DFT results

When InTaO<sub>4</sub> (I4<sub>1</sub>md) is calculated with r2SCAN, the maximum longitudinal piezoelectric coefficient e<sub>33</sub>* is 0.53 C/m², the largest longitudinal piezoelectric charge coefficient is 1.3 pC/N, the largest piezoelectric shear constant d is 1.5 pC/N, the magnitude of d<sub>h</sub> is 1.4 pC/N, the effective g<sub>33</sub> along the optimum direction is 7.3 mV m/N and the maximum k_t² is 0.4 %.
When La<sub>4</sub>MnOS<sub>6</sub> (P6<sub>3</sub>mc) is calculated with r2SCAN and HSE06, the maximum longitudinal piezoelectric coefficient e<sub>33</sub>* is 0.79 C/m², the largest longitudinal piezoelectric charge coefficient is 11.5 pC/N, the largest piezoelectric shear constant d is 26.7 pC/N, the magnitude of d<sub>h</sub> is 4.1 pC/N, the effective g<sub>33</sub> along the optimum direction is 55.9 mV m/N and the maximum k_t² is 2.8 %.
When CuIn5Se4S4 (P-42m) is calculated with r2SCAN+rVV10 and r2SCAN, the maximum longitudinal piezoelectric coefficient e<sub>33</sub>* is 0.37 C/m², the largest longitudinal piezoelectric charge coefficient is 6.9 pC/N, the largest piezoelectric shear constant d is 14.1 pC/N, the magnitude of d<sub>h</sub> is 0.0 pC/N, the effective g<sub>33</sub> along the optimum direction is 64.7 mV m/N and the maximum k_t² is 1.7 %.
We ran r2SCAN+rVV10 and r2SCAN on Zn<sub>2</sub>SnSe<sub>4</sub> (I-42m) and found that its maximum longitudinal piezoelectric coefficient e<sub>33</sub>* is 0.16 C/m², its largest longitudinal piezoelectric charge coefficient is 2.4 pC/N, its largest piezoelectric shear constant d is 5.3 pC/N, its magnitude of d<sub>h</sub> is 0.0 pC/N, its effective g<sub>33</sub> along the optimum direction is 26.9 mV m/N and its maximum k_t² is 0.3 %.
When La<sub>3</sub>NiInS<sub>7</sub> (P6<sub>3</sub>) is calculated with r2SCAN and HSE06, the maximum longitudinal piezoelectric coefficient e<sub>33</sub>* is 1.00 C/m², the largest longitudinal piezoelectric charge coefficient is 20.5 pC/N, the largest piezoelectric shear constant d is 21.7 pC/N, the magnitude of d<sub>h</sub> is 5.9 pC/N, the effective g<sub>33</sub> along the optimum direction is 118 mV m/N and the maximum k_t² is 7.7 %.
We ran r2SCAN on NbPtGa (F-43m) and found that its maximum longitudinal piezoelectric coefficient e<sub>33</sub>* is 0.20 C/m², its largest longitudinal piezoelectric charge coefficient is 1.1 pC/N, its largest piezoelectric shear constant d is 1.9 pC/N, its magnitude of d<sub>h</sub> is 0.0 pC/N, its effective g<sub>33</sub> along the optimum direction is 4.1 mV m/N and its maximum k_t² is 0.1 %.
We ran r2SCAN+U and HSE06 on SrBi<sub>3</sub>Fe<sub>3</sub>TiO<sub>12</sub> (R3) and found that its maximum longitudinal piezoelectric coefficient e<sub>33</sub>* is 4.78 C/m², its largest longitudinal piezoelectric charge coefficient is 59.8 pC/N, its largest piezoelectric shear constant d is 116 pC/N, its magnitude of d<sub>h</sub> is 26.6 pC/N, its effective g<sub>33</sub> along the optimum direction is 91.4 mV m/N and its maximum k_t² is 31.3 %.
We ran r2SCAN on Ca<sub>2</sub>VO<sub>3</sub>(AsO<sub>4</sub>) (Cm) and found that its maximum longitudinal piezoelectric coefficient e<sub>33</sub>* is 0.26 C/m², its largest longitudinal piezoelectric charge coefficient is 1.8 pC/N, its largest piezoelectric shear constant d is 3.2 pC/N, its magnitude of d<sub>h</sub> is 0.8 pC/N, its effective g<sub>33</sub> along the optimum direction is 24.2 mV m/N and its maximum k_t² is 0.5 %.
We ran r2SCAN on Ti<sub>2</sub>NiRuSb<sub>2</sub> (I-42d) and found that its maximum longitudinal piezoelectric coefficient e<sub>33</sub>* is 1.25 C/m², its largest longitudinal piezoelectric charge coefficient is 9.1 pC/N, its largest piezoelectric shear constant d is 16.7 pC/N, its magnitude of d<sub>h</sub> is 0.0 pC/N, its effective g<sub>33</sub> along the optimum direction is 32.9 mV m/N and its maximum k_t² is 2.5 %.
When Ca2CoWO6 (R3) is calculated with r2SCAN+U and HSE06, the maximum longitudinal piezoelectric coefficient e<sub>33</sub>* is 4.63 C/m², the largest longitudinal piezoelectric charge coefficient is 40.0 pC/N, the largest piezoelectric shear constant d is 35.8 pC/N, the magnitude of d<sub>h</sub> is 24.7 pC/N, the effective g<sub>33</sub> along the optimum direction is 74.1 mV m/N and the maximum k_t² is 28.4 %.
When half-Heusler TiPdSn is calculated with r2SCAN, the maximum longitudinal piezoelectric coefficient e<sub>33</sub>* is 0.32 C/m², the largest longitudinal piezoelectric charge coefficient is 2.5 pC/N, the largest piezoelectric shear constant d is 4.3 pC/N, the magnitude of d<sub>h</sub> is 0.0 pC/N, the effective g<sub>33</sub> along the optimum direction is 10.3 mV m/N and the maximum k_t² is 0.2 %.
When half-Heusler DyNiSb is calculated with r2SCAN, the maximum longitudinal piezoelectric coefficient e<sub>33</sub>* is 0.40 C/m², the largest longitudinal piezoelectric charge coefficient is 3.8 pC/N, the largest piezoelectric shear constant d is 6.6 pC/N, the magnitude of d<sub>h</sub> is 0.0 pC/N, the effective g<sub>33</sub> along the optimum direction is 21.3 mV m/N and the maximum k_t² is 0.5 %.